First-principles data

free-standing Hf0.5Zr0.5O2 slab (parent phase: tetragonal P42/nmc, orientation: (001), cation layers: 6), 3.6 × 3.6 × 5.2 Å cell setting, Hf/Zr ordered in alternate layers, 2 O removed per 26 Å² of each surface and 2 F added per atom removed
functional: r2SCAN+rVV10
remark: not checked against measurements; it may have no barrier to the lower form; only metastable
effective coordination number in cation layer 1 (counted from the surface, mean of both faces): 6.6